DFT results

crystal, symmetry, theory, remark, formation enthalpy [eV per atom]
RuAsI, P-6m2, rev-vdW-DF2, -, 0.17
C2GePb3, #156, LDA, doubtful: it includes the strain energy of another functional's geometry, 1.24
Zr-Ta-Ru-Co compound ZrTa2RuCo, #123, PBE, -, -0.23
yttrium gallium aluminum nitride (YGa3Al2N6), #156, PET-OMAD-S (machine-learned potential), -, -0.95